Simulation summary

Task: estimate the DFT (LDA) result for Na4MgTe2BrCl (I4mm) (remark: doubtful: the cell and its end members may not have kept one structure).
Answer: mixing enthalpy with respect to I4/mmm Na4MgTe2Cl2 and I4/mmm Na4MgTe2Br2 -1.193 meV/atom